RPBE gives Cu at the Σ9 (221)[1-10] symmetric tilt grain boundary in fcc Rh (1.15 solute atoms per nm²) (remark: the same calculation in r2SCAN missed its lab check) a solute segregation energy from its most stable site in bulk Rh to the most favourable segregation site (negative for exothermic segregation) of -0.11 eV.